Simulation summary

optB88-vdW//rev-vdW-DF2 gives Ru(acac)2(CO)₂* → Ru(acac)(CO)₂* + acac* on Ru(101̄5) with 4.1 CH₃ nm⁻² preadsorbed (1.69 nm² cell, acac: acetylacetonate) (remark: the same calculation in rev-vdW-DF2 missed its lab check on clean surfaces' barriers; the clean surface was searched harder than the layer; DFT didn't follow the whole path; the clean surface's value is doubtful) a change in transition-state energy from the clean surface, with both energies relative to the gas of 1.36 eV. optB88-vdW//rev-vdW-DF2 predicts that the Ti(CH₃)Cl₃* + H* → TiCl₃* + CH₄* step on Al-terminated Al₃Ti(110) bearing a H precoverage of 17.1 atoms per nm² (slab cell with a surface area of 1.4 nm²) (remark: the same calculation in rev-vdW-DF2 missed its lab check on clean surfaces' barriers; the layer rearranges into a higher form than its reference, and a lower one may exist; the search may have missed a lower arrangement of the layer; it binds differently on the clean surface) has a change in transition-state energy from the clean surface, with both energies relative to the gas of 0.93 eV. r2SCAN+rVV10//rev-vdW-DF2 predicts that the loss of one Cl atom from adsorbed RhCl(PF₃)₂ to the Rh(211) surface, leaving Rh(PF₃)₂* and Cl*, at an oxygen precoverage of 7.9 atoms per nm² (slab cell with a surface area of 1.78 nm²) (remark: the same calculation in rev-vdW-DF2 missed its lab check on clean surfaces' barriers; the barrier may be far too high, as the path may not begin at the reactant's lowest pose; the saddle has no imaginary mode on a rigid slab; the layer rearranges into a higher form than its reference, and a lower one may exist; the slab's lower magnetic state isn't used; the clean surface's value is doubtful) has a change in transition-state energy from the clean surface, with both energies relative to the gas of 2.11 eV. r2SCAN+rVV10//rev-vdW-DF2 predicts that H₂O(ads) → OH(ads) + H(ads) on Mo(321) at a (CH₃)₃CN precoverage of 3.0 nm⁻² (slab cell with a surface area of 1.67 nm²) (remark: the same calculation in rev-vdW-DF2 missed its lab check on clean surfaces' barriers; the layer has a lower arrangement that the search missed; counts from the reactant's rearranged layer; the top may be too high, as its layer is in a higher form than the reactant's; the search may have missed a lower arrangement of the layer; the clean surface's cell may differ in width) has a change in transition-state energy from the clean surface, with both energies relative to the gas of 0.05 eV.